PBEsol gives Ta₂NbRe₄ [C2/m, #12] a volume per atom of 16 A^3/atom.